Calculated properties

Within r2SCAN+rVV10, Ta(NMe2)5 adsorbed on bare Pt(111) (coverage 0.94 per nm², intact) (remark: partly dissociated, with a bond stretched by over 18%) is found to have a minimum Ta-Pt distance between adsorbate Ta and surface Pt of 2.67 Å, a minimum N-Pt distance between adsorbate N and surface Pt of 2.11 Å, a largest change in Ta-N bond length on adsorption of 0.429 Å, a largest change in C-N bond length on adsorption of 0.032 Å and a largest change in C-H bond length on adsorption of -0.017 Å.